Simulation summary

C3H5AuClN (space group P21/m), at 4 GPa
functional: HSE06+D3
computed energy band gap: 4.0 eV

V11Ni (space group Immm)
functional: r²SCAN
K0: 198 GPa